Calculated properties

Ni2GaSb (Cmcm) by r2SCAN -> cell volume per atom 15.4 Å3/atom
Na<sub>3</sub>CuAg<sub>2</sub>As<sub>2</sub> (C2/m, monoclinic) by r2SCAN -> ΔE<sub>f</sub> -0.37 eV atom⁻¹
TiFePt<sub>2</sub> (Pmmn, orthorhombic), neutral Fe-site vacancy (VFe) by r2SCAN -> net magnetic moment of the vacancy supercell relative to the pristine supercell -2.86 μ_B
chalcopyrite-type zinc silicon phosphide, (110) slab by r2SCAN -> ionization potential (IP) 5.78 eV
TaMo3N6 (P63/mcm), (30-34) surface by r2SCAN -> E<sub>surf</sub> 2.21 J/m^2
GaBrCl2 (Fddd) by HSE06 -> calculated lowest direct bandgap 4.26 eV, calculated E<sub>g</sub>^SOC 4.08 eV
La<sub>2</sub>SnO<sub>5</sub> (Pnma, orthorhombic) by r2SCAN -> crystal density 6.04 g cm⁻³, signed distance to the hull of all other phases (positive above) 47 meV atom⁻¹, cohesion energy 6.20 eV atom⁻¹
BaLuHO<sub>2</sub> (P2<sub>1</sub>2<sub>1</sub>2<sub>1</sub>, orthorhombic) by r2SCAN -> shear modulus 49 GPa, Young's modulus 123 GPa
RhSb (Pnma, orthorhombic), (011) slab by r2SCAN -> E<sub>surf</sub> 0.86 J/m^2
Zn<sub>17</sub>Zr<sub>18</sub>N<sub>36</sub> (P3m1, trigonal) by r2SCAN -> magnetic moment per atom 0.00 μB/atom
AlGa15HfO40Sn7(010) surface (P1) by r2SCAN (remark: may be polar) -> E<sub>surf</sub> 1.13 J/m^2
Ag<sub>4</sub>In<sub>3</sub> (I4/mmm, tetragonal) by r2SCAN -> ΔE<sub>f</sub> -0.01 eV atom⁻¹